First-principles data

| Compound | Symmetry | System | Functional | Remark | Result |
|---|---|---|---|---|---|
| Be2Zn5S7 | R3m | +3% biaxial strain in the (0001) plane | GW (G₀W₀@r2SCAN) | - | calculated bandgap 3.90 eV |
| rhombohedral TaNbS$_{4}$ | R3m, rhombohedral | - | r²SCAN | doubtful: it includes the strain energy of another functional's geometry | E$_{form}$ -1.20 eV per atom |
| tetragonal CdSn$_{4}$Te$_{5}$ | I4/mmm, tetragonal | - | PBEsol | - | cell volume per atom 30.2 Å3/atom |
| RbCaH3 | Pm-3m | +0.8% biaxial strain in the (001) plane | PET-OMat-S (machine-learned potential) | - | strain energy E$_{s}$ 0.423 meV per atom; average in-plane stress (σ$_{xx}$ + σ$_{yy}$)/2 (tensile > 0) 0.445 GPa |
| orthorhombic La$_{2}$NiS$_{4}$ | Fmmm, orthorhombic | - | PBEsol | - | calculated bandgap 0.00 eV |
| Zr2Ta2NbCo | C2/m | - | PET-OMat-S (machine-learned potential) | - | bulk modulus B$_{0}$ 152 GPa |
| monoclinic SmHO$_{2}$ | P2$_{1}$/m, monoclinic | - | PBEsol | - | cell volume per atom 11.6 Å3/atom |
| tetragonal BaSrCl$_{4}$ | P4/mmm, tetragonal | - | PBEsol | - | isotropic shear modulus μ (Hill approximation) 13.65 GPa; Young's modulus (Voigt–Reuss–Hill average) 36.35 GPa; elastic constant C$_{11}$ 53.12 GPa; elastic constant C$_{12}$ 31.45 GPa; elastic constant C$_{13}$ 22.33 GPa |
| orthorhombic Ir$_{3}$AgCu$_{4}$ | Pmm2, orthorhombic | - | LDA | - | electronic DOS in a window of about ±0.2 eV centered on the Fermi energy 0.897 states/eV per atom |
| VPtS3Se | P3m1 | spins alternating (0001) planes | r2SCAN+D3(BJ) | - | electronic DOS in a window of about ±0.4 eV centered on the Fermi energy 0.351 states/eV per atom; maximum local spin moment 1.323 μ_B; relative energy vs. FM start -1.14 meV per V atom |
| Hg3PbTe4 | Pm-3m | - | vdW-DF2 | - | electronic DOS in a window of about ±0.2 eV centered on the Fermi energy 0.726 states/eV per atom |
| monoclinic V$_{2}$GeO$_{6}$ | C2/m, monoclinic | alternating spin-up and spin-down (010) planes | r²SCAN | - | density 4.902 g cm⁻³; mean nearest-neighbor separation 1.895 Å |